First-principles data

CsLaTe3Zn [#63] by r2SCAN+rVV10 → net spin moment 0.0 μB per atom
GeNi4Si [#187] by DFT-r2SCAN → calculated band gap E_g 0.0 eV
BiNaTe2 [#166], (0001) surface by r2SCAN+rVV10 → surface energy γ 0.4 J m-2
ZnAl2GeAs4 [I-42m] by HSE06 with spin-orbit coupling → minimum direct gap minus fundamental gap from HSE06 with spin-orbit coupling 0.22 eV, SOC-induced band gap narrowing (HSE06) 0.11 eV
Ga10Ni3Pd2 [#166], (01-18) surface, non-spin-polarized by DFT-r2SCAN → vacuum work function 4.5 eV
N6V5 [#193] by DFT-r2SCAN → ρ_calc 5.76 g cm⁻³, ΔE vs. competing phases 59 meV atom⁻¹, cohesive energy 5.91 eV/atom, N(E_F) 0.25 per eV per atom
FePt [I41/amd], (213) surface by DFT-r2SCAN → vacuum work function 4.7 eV
RhAl2 [I4/mmm] by RPA on RPBE's orbitals, for r2SCAN's lowest face → surface energy γ (RPA) 1.31 J m-2